Crystal & Symmetry & System & Method & Remark & Result & experimental value \\
\hline
SnGeSi4O12 & C2 & -2.4% biaxial strain in the (001) plane & RPBE & doubtful & harmonic mean of the directional hole effective masses 4.103 m0 & - \\
2H-MoTe$_2$ & P6$_3$/mmc, No. 194 & +1.5% biaxial strain in the (0001) plane & LDA & - & harmonic mean of the directional hole effective masses 1.294 m0 & - \\
TiSiO$_4$ & I$\bar{4}$, No. 82 & +1% biaxial strain in the (110) plane, other dimensions held & GGA-PBE & doubtful & harmonic mean of the directional hole effective masses 1.678 m0 & - \\
CdSnGe$_2$O$_7$ & C2, No. 5 & -2.4% biaxial strain in the (001) plane, other dimensions held & LDA & - & harmonic mean of the directional hole effective masses 2.463 m0; elastic strain energy 12.51 meV/atom; mean in-plane stress (negative in compression) -6.840 GPa & - \\
CSi$_2$O$_6$ & C2, No. 5 & - & AM05 & - & harmonic mean of the directional hole effective masses 2.598 m0 & - \\
Li4TeSeO8 & Amm2 & -1.5% biaxial strain in the (001) plane & SCAN & doubtful & harmonic mean of the directional hole effective masses 2.278 m0 & - \\
α-NaS & - & +2.4% biaxial strain in the (0001) plane, other dimensions held & PBE+D3(BJ) & - & harmonic mean of the directional hole effective masses 1.107 m0 & - \\
ScGaAl$_2$N$_4$ & Cm, No. 8 & at 10 GPa & GGA-PBEsol & - & harmonic mean of the directional hole effective masses 1.985 m0 & - \\
ordered Sc$_{0.5}$In$_{0.5}$N & Pmn2$_1$, No. 31 & - & r2SCAN+D3(BJ) & - & harmonic mean of the directional hole effective masses 1.083 m0 & - \\
InAl$_2$N$_3$ & Cc, No. 9 & -0.75% biaxial strain in the (010) plane & LAK & - & harmonic mean of the directional hole effective masses 0.913 m0 & - \\
AlB$_3$N$_4$ & Imm2, No. 44 & at 3 GPa & rev-vdW-DF2 & doubtful & harmonic mean of the directional hole effective masses 1.127 m0 & - \\
HfZrCl8 & P2 & - & r²SCAN & doubtful & harmonic mean of the directional hole effective masses 1.984 m0 & - \\
TlPbI3 & Cmcm & +4.5% shear strain between [001] and [100] & LDA & - & harmonic mean of the directional hole effective masses 0.772 m0 & - \\
chalcopyrite ZnGeP$_2$ & - & -3% biaxial strain in the (001) plane, other dimensions held & r²SCAN & - & harmonic mean of the directional hole effective masses 0.222 m0; elastic strain energy 24.33 meV/atom; mean in-plane stress (negative in compression) -6.830 GPa & unstrained ZnGeP2 (I-42d): hole mass = 0.5 m_e (260 to 430 K, transport) \\
ordered PtSe$_{0.25}$S$_{1.75}$ & - & free-standing 2D crystal, +2% biaxial strain in its plane & r²SCAN & - & harmonic mean of the directional hole effective masses 0.924 m0; elastic strain energy 10.48 meV/atom; avg. in-plane σ$_{2D}$ (tension > 0) 2.270 N/m & - \\
ordered W$_{0.75}$Mo$_{0.25}$Se$_2$ & Pmm2, No. 25 & -0.8% uniaxial strain along [100] & GFN1-xTB (tight binding) & - & harmonic mean of the directional hole effective masses 0.788 m0; elastic strain energy 0.652 meV/atom; σ (uniaxial, tension positive) -1.379 GPa & - \\